Computed values

ωB97M(2)//PBE0-D3(BJ) run on gas-phase reaction SiF2 → SiF + F finished: bond strength as the dissociation enthalpy at T = 298 K = 642.7 kJ/mol